Simulation summary

bare InP(110) following chlorine adsorption, 10.9 × 10¹⁴ cm⁻² Cl added, removal of one surface atom as InCl3(g), cell area 1.47 nm² / HSE06//r²SCAN+rVV10 (remark: not checked against measurements; a rebuilt layer, which a real surface needn't reach; an upper bound) / removal energy (at the easiest site found, with any ligands taken from the surface): 1.48 eV
gas-phase reaction CH3N(CH3)CHCH2 → CH3NCHCH2 + CH3 / a collision-limit estimate on r²SCAN-D4//PBE0-D3(BJ) with Lindemann falloff (remark: not checked against measurements) / log10 of an upper bound on the rate constant in s⁻¹ (300 °C, in 100 Pa of N2): -4.2
2×1-reconstructed (100) face of germanium with each row consisting of identically oriented OH–Ge–Ge–H dimers, band of the torsion of OH bonded to Ge (the higher in wavenumber of 2 such; one mode per cell) at the reacting site after the step O-H* + Hf(NEtMe)4 → O-Hf(NEtMe)3* + HNEtMe, simulation cell of 1.3 nm² / rev-vdW-DF2 (remark: the product may have lower forms) / harmonic wavenumber: 748 cm-1
amorphous In-Ga-Zn oxide (In:Ga:Zn = 5:1:3), In atom (neighbours O at 2.03, 2.07, 2.17, 2.23 and 2.25 Å; nearest metal In at 3.01 Å; 2.63 Å from the defect) at an O vacancy (charge +1; the missing O was bonded to 4 In; nearest metals In at 2.0 Å, In at 2.4 Å, In at 2.6 Å, In at 2.6 Å and Zn at 3.3 Å) / LAK on r²SCAN geometries (remark: a learned potential made the glass; it may ionize in a larger cell) / net s spin on the atom (in its PAW sphere): 0.001 electrons / net p spin on the atom (in its PAW sphere): 0.003 electrons / net d spin on the atom (in its PAW sphere): 0.006 electrons
a 5-atom Co cluster on Cu(111), lowest form found, unreacted with the surface / RPBE (remark: the same calculation in r2SCAN+rVV10 missed its lab check) / binding energy per atom against isolated adatoms (positive if bound): 0.74 eV / energy to detach one atom as an isolated adatom: 1.11 eV / energy per atom relative to the bulk metal: 1.21 eV / binding energy per atom against free atoms (positive if bound): 3.14 eV / energy to split into adsorbed clusters of 3 and 2 atoms: 1.59 eV
gaseous HCOCl⁺, doublet, cation of: formyl chloride / ωB97X-D3(BJ) / harmonic wavenumber (mode 1 of 6 in ascending order): 317 cm-1 / harmonic wavenumber (mode 2 of 6 in ascending order): 863 cm-1 / harmonic wavenumber (mode 3 of 6 in ascending order): 914 cm-1 / harmonic wavenumber (mode 4 of 6 in ascending order): 1164 cm-1 / harmonic wavenumber (mode 5 of 6 in ascending order): 1490 cm-1 / harmonic wavenumber (mode 6 of 6 in ascending order): 2966 cm-1
wurtzite GaN with Mg on 6.25% of the cation sites and Mo on 2.08% of the cation sites, stress-free, one quasi-random Ga44Mg3MoN48 cell, single domain / LDA (remark: the same calculation in r2SCAN+rVV10 missed its lab check) / piezoelectric constant d33: 3.4 pm/V / piezoelectric constant d31: -1.7 pm/V / piezoelectric constant d15: -3.4 pm/V / piezoelectric constant d33,f of a clamped film (along c): 2.48 pm/V
cubic molybdenum (Im-3m), substitutional Fe solute on the Mo site at a coherent (112) twin boundary / RPBE on r²SCAN geometries (remark: not checked against measurements) / segregation energy (on the site nearest the fault plane, negative if bound): -0.016 eV / segregation energy (on the lowest site near the fault, negative if bound): -0.211 eV
gas-phase dissociative electron attachment e⁻ + SeHMe → SeH⁻ + CH3 / CCSD(T)//ωB97X-D3(BJ) (remark: not checked against measurements) / thermochemical threshold energy at 0 K: 0.50 eV
c-silicon, Cl_i center, total magnetization (μB): 0 for q = +1, 1 for q = 0 / HISS (remark: depends on the cell's size; this method missed its lab check) / transition level above valence band (+1/0): 1.37 eV / transition level below conduction band (+1/0): 0.05 eV
HCOOH* → COOH* + H* on Rh(111) precovered with 3.0 CH2CHCH2/nm², A = 1.01 nm² / rev-vdW-DF2 (remark: this method missed its lab check on clean surfaces' barriers) / activation barrier from the adsorbed reactant: 0.26 eV / reverse activation barrier from the separately adsorbed products: 1.06 eV
clean Ru(0001), tricarbonyl(trimethylenemethane)ruthenium adsorbed on a full inhibitor layer of benzotriazole (bound by benzotriazole → C6H5N3*; 1.9 per nm²), less one molecule per cell,, supercell area of 1.57 nm² / transition-state theory on r²SCAN+rVV10 (remark: not checked against measurements; with estimated vibrations) / Arrhenius activation energy of molecular desorption (250 °C): 3.80 eV / log10 of the prefactor of molecular desorption in s⁻¹ (250 °C): 18.2 / log10 of the rate constant of molecular desorption in s⁻¹ (150 °C): -27.1 / log10 of the rate constant of molecular desorption in s⁻¹ (250 °C): -18.5 / log10 of the rate constant of molecular desorption in s⁻¹ (350 °C): -12.6
amorphous-phase InGaZnO4, O atom (bonded to 3 In and 1 Ga; 3.57 Å from the defect) at an O vacancy holding one H (charge +1; as H on metal; the missing O was bonded to 1 In, 1 Ga and 1 Zn; nearest metals Ga at 2.0 Å, In at 2.3 Å, Zn at 2.5 Å, Ga at 2.8 Å and Ga at 3.2 Å) / r2SCAN (remark: not checked against measurements; a learned potential made the glass; without the cell's charged background, about 0.2 eV higher per unit of positive charge; with the core hole its sign may differ) / initial-state O 1s binding-energy shift (relative to its element's mean in the defect-free film): 0.38 eV / initial-state O 1s binding-energy shift (relative to the same atom without the defect): 0.13 eV
regular aluminum-oxygen bond near the interface of amorphous Al2O3 on amorphous InGaZn4O7, 2.9 Å into the amorphous Al2O3 from interface 1, total charge 0, reaction: Al-O + H2 → Al-H + H-O / HSE06 (remark: one path at one site in one model; not checked against measurements) / energy of the transition state relative to the neutral site alone and H2 in the gas: 1.37 eV / energy of the final state relative to the neutral site alone and H2 in the gas: 1.17 eV
clean Ir(111), C atom (in CH; bonded to H, and to 3 Ir of the surface) of reacted CH2 (split into CH (on Ir) and H (on Ir)), at a coverage of 0.98/nm² / r²SCAN on r²SCAN+rVV10 geometries (remark: other products may be lower) / Bader charge of C (ground state): -0.40 e / Bader charge of C (with the core hole, counting its charge): -0.96 e / adsorbate's gain of Bader electrons with the core hole (which overstates the charge transfer): 1.24
ZnF2(110), reaction Zn* + 2 F* + 2 CH3OH(g) → Zn vacancy + Zn(OCH3)2(g) + 2 HF(g) at a top Zn atom (originally bonded to 5 F), 1.65 nm² cell / HSE06-D3(BJ)//r²SCAN+rVV10 (remark: r2SCAN+rVV10 missed its lab check on which materials etch) / overall reaction energy per atom removed: 4.36 eV